With HSE06 on r²SCAN geometries, we obtain for an In atom (neighbours O at 2.08, 2.10, 2.14, 2.20, 2.46 and 2.61 Å; nearest metal Ga at 3.03 Å; 4.34 Å from the defect) at an O vacancy (charge +1; the missing O was bonded to 2 In and 1 Zn; nearest metals Zn at 1.9 Å, In at 2.3 Å, In at 2.5 Å, Ga at 3.1 Å and Ga at 3.8 Å) in InGaZnO4 in a low-density amorphous state at 5.24 g/cm³ (remark: a learned potential made the glass; this form is never the stable one in HSE06) a net s spin on the atom (in its PAW sphere) of 0.006 electrons, a net p spin on the atom (in its PAW sphere) of 0.003 electrons and a net d spin on the atom (in its PAW sphere) of 0.000 electrons.